formula  system  method  remark  Z*(Lu), mean [e]  Z*(Hf), mean [e]  Z*(O), mean [e]
tetragonal (P42/nmc) HfO2 with Lu on 6.25% of the cation sites and compensating vacancies on 1.56% of the O sites  clamped to the polar phase's (111) plane at +2% biaxial strain, in its own lowest orientation, one quasi-random Hf30Lu2O63 cell  r²SCAN+rVV10  the tetragonal cell is distorted, and is tetragonal only on average  3.89  5.17  -2.58